Simulation summary

| Formula | Symmetry | System | Functional | Theoretical band gap [eV] |
|---|---|---|---|---|
| Al6 As3 Ga1 P4 | R3m | - | GGA-PBEsol | 1.2 |
| F6 Nb1 Zn1 | Fm-3m | -1.5% biaxial strain in the (001) plane | GGA-PBEsol | 0.0 |
| Na4 O5 S1 | I4 | - | EV93 | 2.3 |
| Sc2In2P3F3 | C2 | - | evGW0@r2SCAN | 1.5 |